Simulation summary

* the gas-phase dissociative electron attachment e⁻ + AlMe2(CH2tBu) → AlMe2 + CH2tBu⁻: PBE0-D3(BJ)//ωB97X-D3(BJ) (remark: not checked against measurements) thermodynamic energy threshold E_thr at 0 K 3.25 eV